DFT results

the (1 0 0) rutile-type SiO2 surface (film 6.4 angstroms in thickness) was studied in PBE+D3, where its CBM depth below vacuum equals 4.1 eV. As measured, SiO2 (amorphous) has an electron affinity of 0.9 eV (300 K, approximate).
Within WC, lead on the silver site (Pb_Ag) in AgCuAl3 (P3m1) (substitution level 1/6) (remark: doubtful: it includes the strain energy of another functional's geometry) is found to have an energy of substitution of 1.2 eV.
Within PBE, the (11-20) surface of TiTa3C3 (R3m) (7.7 Å film) is found to have a WF of 3.5 eV.
Within PBEsol, the (11-20) WC-type VC surface (film 5.6 angstroms in thickness) is found to have a surface energy of 2.8 J m⁻². Experiment gives VC (Fm-3m) a mean surface energy of 1.35 J/m².
Within PW91, Cr3Si (Pm-3n) is found to have an electronic density of states near the Fermi level (within about 0.4 eV) of 0.706 states/eV per atom.
Within MACE-MPA-0 (machine-learned potential), Cd4SO3 (Pm-3m) (remark: doubtful: the cell and its end members may not have kept one structure) is found to have an energy of mixing ΔE_mix (reference states: CdO and CdS, both in space group Fm-3m) of 118.9 meV/atom.
Within PBE+D3(BJ), SnSSe (Cm) is found to have a lattice parameter a of 13.51 Å, a b lattice parameter of 3.752 Å, a unit-cell edge length c of 8.755 Å, a mass density of 5.306 g cm⁻³, a mean nearest-neighbour (NN) spacing of 2.624 Å and an angle between the a and c axes of the conventional cell of 103.5 deg.
the (11-20) SrMn2P2 surface (P-3m1) (film 3.8 angstroms in thickness) was studied in PBEsol, where its calculated bandgap equals 0.0 eV.
LaScNb2O8 (C2) was studied in PBEsol, where its calculated bandgap equals 3.2 eV.
the (0 0 1) rock-salt MgS surface (film 13.1 angstroms in thickness) was studied in PBEsol, where its calculated minimum direct band gap equals 3.026 eV.
A neutral vacant oxygen site (Vac_O) in zinc-blende CdO (O-rich case, periodic cell with 32 atoms) was studied in SevenNet-l3i5 (machine-learned potential), where its defect formation energy equals 2.6 eV.
Within revPBE+D3(BJ), the (1 1 0) fluorite-type LaH2 surface (film 5.9 angstroms in thickness) is found to have a WF of 1.7 eV.
the (1 0 0) CoAsP surface (P2_1) (film 10.4 angstroms in thickness) was studied in PBEsol, where its WF equals 5.0 eV.
Y2O3 (R-3c) was studied in PBE, where its lattice parameter a equals 5.792 Å, its unit-cell edge length c equals 15.15 Å, its mass density equals 5.110 g cm⁻³, its mean nearest-neighbour (NN) spacing equals 2.240 Å and its min. internuclear distance equals 2.240 Å. Experiment gives Y2O3 (bixbyite, Ia-3) a density of 5.04 g/cm³.
Within r2SCAN, the (110) surface of TiVGe4 (F222) (8.5 Å film) (remark: doubtful: it includes the strain energy of another functional's geometry) is found to have a surface energy of 1.5 J m⁻².
Within PBE, the (1 1 1) FeSi2 surface (Fm-3m) (film 15.6 angstroms in thickness) is found to have a net magnetization of 0.0 μB/atom.
Within PBE, phosphorus on the tellurium site (P_Te) in CaTe2 (Pa-3) (substitution level 1/16) is found to have a net μ_spin per cell of 1 μB and a maximum spin magnetic moment on a single atom of 0.578 μB.
BiSbSTe2 (Pm) was studied in PBEsol, where its calculated minimum direct band gap equals 0.262 eV.
Within r2SCAN, hexagonal Pd2Si (remark: doubtful: it includes the strain energy of another functional's geometry) is found to have a formation energy of -0.7 eV/atom. Experiment gives it a formation enthalpy of -240.2 kJ/mol.
A (111) thin film of TiCo3 (≈8 Å thick, Co → Pt substitution at the outermost Co sites) was studied in r2SCAN, where its electronic density of states near the Fermi level (within about 0.2 eV) equals 0.682 states/eV per atom, its spin polarisation near the Fermi level equals -60.36 % and its maximum spin magnetic moment on a single atom equals 1.353 μB.
Within rSCAN, BaAlSi (P-6m2) is found to have an electronic density of states near the Fermi level (within about 0.4 eV) of 0.475 states/eV per atom.
Sn5SiGe6 (P31m) was studied in r2SCAN, where its energy of mixing ΔE_mix (reference states: SiGe and SnGe, both in space group P63mc) equals 10.96 meV/atom.
the (1 0 0) Ti2SiGe3 surface (C2) (film 8.6 angstroms in thickness) was studied in PBE (remark: doubtful: it includes the strain energy of another functional's geometry), where its surface energy equals 1.4 J m⁻².
Mercury on the indium site (Hg_In) (next to 1 In and 3 Se) in In2SeS (P-6m2) (6.25% Hg substitution) was studied in PBE+D3(BJ), where its lattice parameter a equals 3.969 Å, its unit-cell edge length c equals 16.00 Å, its mean distance between the dopant and its 4 nearest neighbours equals 2.700 Å and its relative change in mean atomic volume equals -0.558 %.
the (1 0 0) LuOs2Si2 surface (I4/mmm) (film 6.2 angstroms in thickness) was studied in PBEsol, where its electronic density of states near the Fermi level (within about 0.2 eV) equals 0.758 states/eV per atom.
Within PBE+D3(BJ), a free-standing 2D crystal of VSn2S6 (C2/m) (thickness 1 layer) is found to have an electronic density of states near the Fermi level (within about 0.2 eV) of 0.360 states/eV per atom, a spin polarisation near the Fermi level of 96.57 % and a maximum spin magnetic moment on a single atom of 1.004 μB.
Within r²SCAN+D3(BJ), the (11-20) In3Ga2P3As2 surface (R3m) (film 8.2 angstroms in thickness) is found to have a calculated minimum direct band gap of 1.621 eV.
the (0 0 1) MnFeAl2Sn2 surface (P-4m2) (film 12.0 angstroms in thickness) was studied in PET-OMat-S (machine-learned potential), where its surface energy equals 0.7 J m⁻².
CaZnCd2O4 (P-42m) was studied in PBE, where its mass density equals 5.183 g cm⁻³, its mean nearest-neighbour (NN) spacing equals 2.099 Å, its lattice parameter a equals 5.006 Å, its unit-cell edge length c equals 5.041 Å, its average distance between Cd and its 4 nearest neighbours equals 2.222 Å and its average distance between Ca and its 4 nearest neighbours equals 2.240 Å.
MoGeSi (I4mm) was studied in WC (remark: doubtful: it includes the strain energy of another functional's geometry), where its formation energy equals -0.4 eV/atom.
Within HSEsol, a (11-20) thin film of CdGeN2 (approximately 8 Å thick, indexed in the ordered unit cell, with Hg on the outermost Cd sites) is found to have a calculated minimum direct band gap of 0.922 eV.
Cd4S3Te (Pmm2) was studied in r2SCAN, where its cell volume per atom equals 28 Å3/atom.